| formula | symmetry | system | theory | cell volume per atom [A^3/atom] |
|---|---|---|---|---|
| FePd₁₂Pt₃ | P4/mmm | under 10 GPa | EAM (force field) | 14 |
| Te₄Ti₃ | R3̄ | -1% (0001) biaxial strain | HSE | 28 |